At the HSE06 on r²SCAN geometries level, an O atom (neighbours Ga at 1.90 Å (which has 3 O), Zn at 1.99 Å (4 O), Zn at 2.04 Å (4 O), Zn at 2.13 Å (4 O); 3.44 Å from the defect) at an O vacancy (charge +1; the missing O was bonded to 1 Ga and 3 Zn; nearest metals Ga at 1.9 Å, Zn at 2.5 Å, Zn at 2.6 Å, Zn at 2.7 Å and Ga at 3.6 Å) in amorphous Ga-Zn-O with Ga:Zn = 1:1 (remark: a learned potential made the glass; this form is never the stable one in HSE06) shows a net s spin on the atom (in its PAW sphere) of 0.009 electrons and a net p spin on the atom (in its PAW sphere) of 0.061 electrons.
According to RPBE//rev-vdW-DF2, the reaction 3 Al(N(CH3)2)3(g) + Sc(N(CH3)2)3(g) → Al3Sc(s) + 12 CH3NCH2(g) + 6 H2(g) (remark: this method missed its lab check, putting depositions too far uphill) has an electronic reaction energy of 12.78 eV, a reaction free energy with each gas at 1 bar (200 °C) of 0.90 eV, a reaction free energy with each gas at 1 bar (300 °C) of -1.15 eV and a reaction free energy with each gas at 1 bar (400 °C) of -3.21 eV.
At the r2SCAN meta-GGA level, an O atom (bonded to 2 In and 2 Zn; 2.76 Å from the defect) at an O vacancy holding one H (charge +1; as H on metal; the missing O was bonded to 1 Ga and 2 Zn; nearest metals Ga at 1.8 Å, Zn at 2.0 Å, Zn at 2.3 Å, Zn at 2.9 Å and Zn at 3.2 Å) in a-In–Ga–Zn–O with cation ratio In:Ga:Zn = 5:1:3 (remark: such values missed their lab check; a learned potential made the glass; the sign means little, as η is near 1) shows a quadrupole coupling C_Q of ¹⁷O of -1.46 MHz and a field-gradient asymmetry η of 0.94.
At the HSE06 on r²SCAN geometries level, an O atom (bonded to 2 In and 2 Zn at 1.94 to 2.18 Å) in amorphous In-Ga-Zn oxide (In:Ga:Zn = 5:1:6) (defect-free, quenched sample 4) (remark: such values missed their lab check; a learned potential made the glass) shows a quadrupole coupling C_Q of ¹⁷O of 1.21 MHz.